Calculated properties

| Crystal | Space group | Case | Method | Remark | Result | experiment |
|---|---|---|---|---|---|---|
| ScZn$_2$Ga | Cmcm, orthorhombic | at the lattice parameters of YZn$_2$Ga | WC | - | density of states within about 0.2 eV of the Fermi level 0.381 states/eV per atom | - |
| Ta | Im$\bar{3}$m, cubic | shear strain of +3.38% between the [001] and [110] directions | vdW-DF2 | - | density of states within about 0.2 eV of the Fermi level 1.492 states/eV per atom; mean Fermi velocity 5.459 10⁵ m/s; energy relative to the unstrained cell 4.194 meV/atom; shear stress 2.095 GPa | - |
| Ta$_2$W$_2$Ru | I4/mmm, tetragonal | - | vdW-DF3-opt2 | - | density of states within about 0.2 eV of the Fermi level 0.770 states/eV per atom | - |
| PdCuSn | P4/nmm, tetragonal | - | LDA | - | density of states within about 0.2 eV of the Fermi level 0.418 states/eV per atom | - |
| CoPt2Cu3 | Pmmm | - | LDA | - | density of states within about 0.2 eV of the Fermi level 0.730 states/eV per atom; spin polarisation near the Fermi level -43.62 %; shear modulus (Hill average) 84.63 GPa; Young's modulus (Hill average) 226.6 GPa; largest spin moment on one atom 1.762 μB; orbital moment of the most magnetic element 0.013 μB | - |
| K$_2$AlF$_6$ | P$\bar{3}$m1, trigonal | at 5 gigapascals | r2SCAN | - | density of states within about 0.2 eV of the Fermi level 1.362 states/eV per atom | - |
| L12 FePd3 | Pm-3m | -2.4% uniaxial strain along [110] | PBEsol | - | density of states within about 0.2 eV of the Fermi level 0.859 states/eV per atom; mean Fermi velocity 2.784 10⁵ m/s; spin polarisation near the Fermi level -52.10 %; largest spin moment on one atom 3.310 μB; energy relative to the unstrained cell 6.657 meV/atom; uniaxial stress, positive in tension -6.515 GPa | unstrained FePd3 (Pm-3m): ordered moment 3 μB (for Fe, atomically ordered, neutron diffraction) |
| Hf$_4$N$_5$ | C2/m, monoclinic | - | r2SCAN+SOC | - | density of states within about 0.2 eV of the Fermi level 0.171 states/eV per atom | - |
| Si$_7$C | Pm, monoclinic | at 2.5 gigapascals | GFN1-xTB (tight binding) | - | density of states within about 0.2 eV of the Fermi level 0.060 states/eV per atom | - |
| NdNi4Cu | Cmmm | biaxial ε∥ = -1.5%, (001) plane | PBEsol | doubtful: the run may have ended in a false, metastable or unconverged electronic or spin state | density of states within about 0.2 eV of the Fermi level 1.857 states/eV per atom; spin polarisation near the Fermi level 66.51 %; energy relative to the unstrained cell -6.586 meV/atom | - |
| In | Pa$\bar{3}$, cubic | - | r2SCAN | - | density of states within about 0.2 eV of the Fermi level 0.433 states/eV per atom | - |
| Ni$_3$Zn$_2$Sn | P$\bar{3}$m1, trigonal | - | r2SCAN | - | density of states within about 0.2 eV of the Fermi level 0.482 states/eV per atom | - |
| Cu3Ti-type Cu$_3$Sn | - | shear strain of +4.5% between the [010] and [100] directions | PBEsol+D3(BJ) | - | density of states within about 0.2 eV of the Fermi level 0.267 states/eV per atom | - |
| Ag$_2$VCl$_5$Br | I4mm, tetragonal | - | r2SCAN | doubtful: the average over energy may be far from the value at the Fermi level itself, and can even change the other way | density of states within about 0.2 eV of the Fermi level 0.594 states/eV per atom | - |
| MoPd | Pmma, orthorhombic | biaxially strained by +4.5% in the (100) plane | HSE06 | - | density of states within about 0.2 eV of the Fermi level 0.538 states/eV per atom; mean Fermi velocity 5.511 10⁵ m/s | - |
| W$_3$Co$_2$Al$_3$ | P$\bar{6}$2m, hexagonal | biaxially strained by -1.2% in the (11$\bar{2}$0) plane | SOGGA | - | density of states within about 0.2 eV of the Fermi level 0.636 states/eV per atom; energy relative to the unstrained cell 3.398 meV/atom; mean in-plane stress, positive in tension -2.975 GPa | - |